H-passivated Si(100)-2×1 surface (one H per dimer atom) relative to amorphous SiO2 with 4.1 OH groups per nm², initial uptake of tricarbonyl(trimethylenemethane)ruthenium after the inhibitor acetic acid (100 Pa; a layer with a one-molecule gap in each cell wherever it stays), precursor at 10 Pa | transition-state theory on optB88-vdW//r²SCAN+rVV10 (no better than guessing on published processes) (remark: r2SCAN+rVV10 missed its lab check on sticking probabilities; first steps on ideal surfaces, not a film's selectivity; one patch of a glass that a learned potential made; the reference surface relaxed to a lower form; the slab has a lower form; this approach missed its lab check on selectivity; uptake on H-terminated Si is rough) | log10 of the uptake rate on H-terminated Si normalized to that on SiO2 at 150 °C: -4.7